Simulation summary

According to MACE-MPA-0 (machine-learned potential), Al2Co3Cu (P3m1) has a C44 of 60.62 GPa, a Poisson's ratio (Voigt–Reuss–Hill average) of 0.306, a longitudinal sound velocity vl (polycrystalline) of 5.779 km s⁻¹, an isotropic aggregate VS of 3.058 km s⁻¹ and a Debye temperature derived from elastic moduli of 444.2 K.

At the r²SCAN+rVV10 level, In2PbCl2Br2 (C2/m) (+1.2% biaxial strain in the (001) plane) shows an atomic volume of 32.7 Å3/atom.

According to HSE06+D3(BJ), FInSe (C2/m) has an effective mass of electrons of 0.25 m0.

According to r2SCAN, ClNU (P4/nmm) (+1% uniaxial strain along [001]) has a maximum site-projected spin moment of 1.979 Bohr magnetons.

According to r²SCAN+rVV10, LiYRhSb (F-43m) has an enthalpy of formation of -0.93 eV/atom.

At the PET-MAD-S 1.6+D3(BJ) (machine-learned potential) level, NbP2 (C2/m) (+3% biaxial strain in the (001) plane, other dimensions held) shows a strain-induced change in total energy of 25.70 meV per atom and an avg. in-plane stress (+ = tension) of 8.181 GPa.

According to TM, AuBiPb (F-43m) (remark: doubtful: it includes the strain energy of another functional's geometry) has an E − E(P3m1) of -55.83 meV per atom.

According to GLLB-SC, CsF6In2K (R3) has a hole conductivity effective mass (directional harmonic mean) of 2.242 m0.

According to HSE06, Co2La2Si (R-3m) has an atomic volume of 24.2 Å3/atom.

According to PBEsol, AlInPSb (P-4m2) has a shear modulus (VRH average) of 29.37 GPa, an E_VRH of 75.69 GPa, a C11 of 107.2 GPa, a C12 of 26.95 GPa and a C13 of 45.75 GPa.

At the r2SCAN level, C15H10Te2 (P-1) (remark: doubtful: it includes the strain energy of another functional's geometry) shows an enthalpy of formation of 0.08 eV/atom.

According to PBEsol+DMFT, Br6MoRb (R-3m) has a largest persistent d-electron local moment in the paramagnet of 0.983 Bohr magnetons, a largest instantaneous d-shell magnetic moment of 1.901 Bohr magnetons and a quasiparticle mass enhancement factor m*/mb of 1.741.

At the TASK level, Bi2OS2 (P4/nmm) shows an effective mass of electrons of 0.23 m0.

According to PET-OMAD-S (machine-learned potential), orthorhombic CuO2Sr has an atomic volume of 14.0 Å3/atom.

At the PBEsol level, Ba2IrZnSe6 (Fm-3m) shows a density of states within about 0.2 eV of the Fermi energy of 1.417 states/eV per atom, a C11 of 91.88 GPa, a C12 of 48.75 GPa and a C44 of -9.52 GPa.

According to r2SCAN, La2Pd3Au4 (Fmmm) has a calculated Eg of 0.00 eV.